Crystal, Space group, Case, Functional, Remark, Result
amorphous GaZnO_x (Ga/Zn = 2/1), -, "O atom (bonded to 2 Ga and 1 Zn; to 2 Ga and 2 Zn without the defect; 3.05 Å from the defect) at an O vacancy (charge 0; the missing O was bonded to 2 Ga and 2 Zn; nearest metals Ga at 1.6 Å, Ga at 1.8 Å, Zn at 2.5 Å, Zn at 2.6 Å and Zn at 2.8 Å)", LAK on r2SCAN geometries, such values missed their lab check; a learned potential made the glass, ¹⁷O quadrupole coupling constant (C_Q) 2.40 MHz
S diffusion along the coincidence interface of Cu(111) with Al-terminated α-Al2O3(0001), -, "matched at 13:4 surface cells, rotated by 13.9°, Al2O3 strained by -4.2% and -4.2%", RPBE, the same calculation in r2SCAN missed its lab check; an idealized interface; the cell's two interfaces act on each other across the thin layer, relative stability of substitutional S (energy above the lowest-energy S state there) 0.22 eV
one Cl atom on free-standing graphene with a divacancy whose 4 rim atoms each carry one H, -, -, RPBE-D3(0) on r2SCAN+rVV10 geometries, "r2SCAN+rVV10 missed the one such barrier measured; partly strain, at r2SCAN+rVV10's lattice constant", "saddle-point energy for passage through the sheet relative to the isolated atom 2.43 eV; permeation transition-state energy relative to ½ Cl2 3.73 eV; saddle-point energy for passage through the sheet, relative to the pristine-sheet adatom 3.42 eV"
gas-phase dissociative ionization e⁻ + VH(OEt)3 → VH(OEt)2⁺ + OEt + 2 e⁻, -, -, PBE0-D3(BJ)//ωB97X-D3(BJ), not checked against measurements; a structure keeps a stray imaginary mode, thermochemical onset at 0 K 10.48 eV
monoclinic ZrO2, -, "zirconium-site palladium, total magnetic moment 1 μB for q = -1 and 0 μB for q = -2, metastable configuration at q = -1", DD-r2SCAN, such values missed their lab check, "lattice relaxation energy in charge state -1, starting from the relaxed structure of charge state -2 0.95 eV; Huang–Rhys factor S for relaxation in charge state -1 from the geometry of charge state -2 42; effective harmonic phonon energy of the q = -1 potential energy curve in the -1/-2 configuration coordinate diagram 18 meV; lattice relaxation energy in charge state -2, starting from the relaxed structure of charge state -1 1.52 eV; Huang–Rhys factor S for relaxation in charge state -2 from the geometry of charge state -1 57; effective harmonic phonon energy of the q = -2 potential energy curve in the -1/-2 configuration coordinate diagram 23 meV"
C in-diffusion at the Si-terminated (021) surface of C49-TiSi2, -, "axes a < c < b, 1.2 C atoms/nm², from its most stable site on the surface to that up to 2.37 Å deep", BEEF-vdW + harmonic transition-state theory on rescaled rev-vdW-DF2 geometries and vibrations, not checked against measurements; the real surface would probably be partly covered by its own adatoms, log₁₀(k/s⁻¹) at 200 °C -3.9; log₁₀(k/s⁻¹) at 300 °C -1.0; log₁₀(k/s⁻¹) at 400 °C 1.1
isolated In adatom on Ni(111), -, -, RPBE, -, nearest Ni neighbor distance in the transition-state geometry of the most favorable hop 2.64 Å; vertical distance above the clean surface's outermost atom at the saddle of the minimum-barrier hop 2.30 Å; Bader charge at the saddle point for the most favorable hop 0.41 e; adatom spin moment magnitude (Hirshfeld) at the lowest-barrier hopping saddle point 0.12 μ_B
cubic HfC, Fm-3m, "hafnium-site manganese, rich limits from the elemental reference phases or the onset of spontaneous vacancy formation, neglecting secondary compound phases", optB86b-vdW on r2SCAN geometries, not checked against measurements, "defect formation energy of dissolved Mn, Hf-rich chemical potentials, bulk Mn reference 3.07 eV; defect formation energy of dissolved Mn, C-rich chemical potentials, bulk Mn reference 1.65 eV"
clean (111) surface of Cu, -, "reaction Co(C5H5)(CO)* → Co(C5H5)* + CO* (further dissociation; following CoCp(CO)2 → Co(C5H5)(CO)* + CO*; the grafted Co is bonded to three Cu of the surface), surface cell area 0.88 nm²", RPBE//r2SCAN+rVV10, not checked against measurements, reaction barrier 1.06 eV; reverse activation barrier Ea(rev) 0.31 eV
monoclinic Ga2O3, -, "gallium-site rhodium, charge +2, spin 1, on the Ga site with 6 O at a mean 2.00 Å, about Cs symmetry, nucleus: Ga with 4 O at 1.81 to 1.91 Å, 3.41 Å from the atom with the most spin, mean of 2 alike", DD-PBE0 on HSE06 geometries, the isotropic part lacks core polarization, Fermi contact term for ⁶⁹Ga -14.7 MHz; dipolar hyperfine coupling T(⁶⁹Ga) (A∥ = A_iso + 2T) 0.82 MHz
2H-MoS2 (P63/mmc) with Te on 1% of the S sites (3.7×10²⁰ cm⁻³), -, "bulk layered crystal, periodic array of neutral dopants, at the undoped r2SCAN+rVV10 lattice, no spin-orbit coupling", r2SCAN on r2SCAN+rVV10 geometries, not checked against measurements, "conduction-band velocity normalised to the undoped value, after correction for supercell folding, at the energy to which one electron per dopant would fill the band 1.02; unfolded conduction-band spectral weight at the Fermi level expected for one electron per dopant 98 %; Te contribution to the conduction band at the energy reached by filling it with one electron per dopant 0.8 %; projection of the pristine host conduction band onto the atom the dopant replaces, at the Fermi energy assuming one electron per dopant 0.3 %"
amorphous SiOₓ with x = 1.75 (modelled as Si40O70), -, "reaction Si-Si + H2 → Si-H + H-Si of one molecule with one Si-Si bond, lowest found in a search over such bonds", r2SCAN+rVV10, "barely checked against measurements; the glass is a bond-switching model; probably about 0.2 eV too low, to judge by coupled cluster on molecules", TS energy (relative to the isolated molecule and bare glass) 2.26 eV
isolated Ni adatom on strained Au(111) (in-plane εxx = εyy = −3%), -, -, r2SCAN+rVV10, "this method missed its lab check on metal adatoms; the adatom is metastable, as it's lower once it enters or rearranges the surface", ΔE_ads from the free atom (negative = exothermic) -3.086 eV
3C-SiC, -, "silicon-site scandium, most stable geometry for each charge state", HSE06 hybrid DFT, the spin is unsure; not checked against measurements, "(+1/0) charge transition level above the VBM at -1.5% hydrostatic volume change 0.055 eV; (+1/0) charge transition level above the VBM at +1.5% hydrostatic volume change 0.044 eV; defect level E(+1/0) − Ev in the most stable orientation, uniaxially stressed along [110] to +1% strain 0.012 eV"
amorphous In-Ga-Zn-O (In:Ga:Zn = 1:2:1), -, "O atom (bonded to 2 In and 2 Ga; 2.81 Å from the defect) at interstitial H (charge -1; as H on metal; nearest metals In at 1.7 Å, Ga at 1.8 Å, Ga at 2.5 Å, Zn at 3.1 Å and Ga at 3.4 Å)", r2SCAN meta-GGA, such values missed their lab check; a learned potential made the glass; usually not the lowest form at this charge; includes a lasting rearrangement of the glass, ¹⁷O quadrupole coupling constant (C_Q) -1.82 MHz; asymmetry parameter η of the electric field gradient tensor 0.27
baddeleyite-type HfO2, -, "hafnium-site scandium adjacent to a copper interstitial, total magnetic moment 0 μB for q = 0 and 1 μB for q = -1, metastable configuration at q = 0", DD-r2SCAN, one charge is never the lowest (negative U), mass-weighted atomic displacement between the relaxed 0 and -1 charge states 3.11 amu^½ Å; maximum displacement of any atom between the q = 0 and q = -1 geometries 0.19 Å
amorphous InGaO_x (In/Ga = 1/2), -, "O atom (bonded to 2 In and 2 Ga; 2.72 Å from the defect) at an O vacancy holding two H (charge 0; as two H on metals; the missing O was bonded to 3 Ga; nearest metals Ga at 1.9 Å, Ga at 2.3 Å, Ga at 2.4 Å, Ga at 2.9 Å and Ga at 3.0 Å)", LAK on r2SCAN geometries, such values missed their lab check; a learned potential made the glass, ¹⁷O quadrupole coupling constant (C_Q) -1.42 MHz
amorphous InGaO_x (In/Ga = 1/5), -, "Ga atom (bonded to 4 O at 1.85 to 1.89 Å) (the highest in coupling of 3 such), undefected host, quenched structure no. 7", r2SCAN meta-GGA, such values missed their lab check; a learned potential made the glass, ⁷¹Ga quadrupole coupling C_Q (eQV_zz/h) 22.1 MHz; asymmetry parameter η of the electric field gradient tensor 0.64
m-phase HfO2(001) contacted on both sides by TaC(001), -, Ta atom (bonded to 5 C at 2.14 to 2.33 Å; 2.2 Å from the defect's centre; in the electrode's outer plane) at an O vacancy (2.1 Å into the monoclinic HfO2(001) from the electrode's outer plane) in a stack, r2SCAN ΔSCF, "atoms' shifts narrowly missed their lab check; one small model of the interface; the stack has a lower, rebuilt form; atoms move off their sites", Ta 4f core-level shift (CLS) referenced to the same atom in the defect-free cell -0.09 eV
a 6-atom Ni cluster on Pt(111), -, unreacted with the surface, r2SCAN+rVV10, this method missed its lab check, energy of the non-flat (heaped or upright) geometry referenced to the flat-lying geometry 1.12 eV
alpha-Al2O3, -, "aluminum-site gallium adjacent to an oxygen vacancy, total magnetic moment 0 μB for q = +2 and 1 μB for q = +1, metastable configuration at q = +1", r2SCAN meta-GGA, one charge is never the lowest (negative U); this method missed its lab check, (2+/+) charge transition level above the VBM 2.62 eV; (2+/+) charge transition level below the CBM 4.54 eV
amorphous In-Ga-Zn-O (In:Ga:Zn = 2:1:3), -, "O atom (of a hydroxyl; neighbours Zn at 2.00 Å (which has 4 O), In at 2.14 Å (5 O), In at 2.15 Å (5 O); H at 0.980 Å; 0.98 Å from the defect) at an O vacancy with two H 3.6 and 3.9 Å away (charge +2; as one H on metal and a hydroxyl; the missing O was bonded to 1 In and 3 Zn; the metals nearest to the vacant site are Zn at 1.7 Å, Zn at 2.2 Å, Zn at 2.2 Å, In at 2.5 Å and Zn at 3.0 Å)", LAK ΔSCF on r2SCAN geometries, "a learned potential made the glass; without the cell's charged background, about 0.2 eV higher per unit of positive charge", ΔBE(O 1s) relative to the O mean in the defect-free film 2.11 eV
trigonal SiO2, P3_121, "cleavage fracture on (11-20) planes, α-quartz, corrugated cleavage surfaces interlocking by 1.05 Å, both O-terminated", r2SCAN meta-GGA, -, maximum atomic moment m_max at a rigid cleavage opening of 1.9 Å 0.18 μ_B; maximum atomic moment m_max at a rigid cleavage opening of 2.6 Å 0.40 μ_B; maximum atomic moment m_max at a rigid cleavage opening of 3.6 Å 0.47 μ_B
amorphous InGaO_x (In/Ga = 2/1), -, "O atom (bonded to 3 In and 1 Ga; 3.67 Å from the defect) at an O vacancy holding one H (charge +1; as H on metal; the missing O was bonded to 4 In; nearest metals In at 2.2 Å, In at 2.2 Å, In at 2.4 Å, In at 2.6 Å and In at 3.6 Å)", LAK on r2SCAN geometries, such values missed their lab check; a learned potential made the glass, ¹⁷O quadrupole coupling constant (C_Q) -1.49 MHz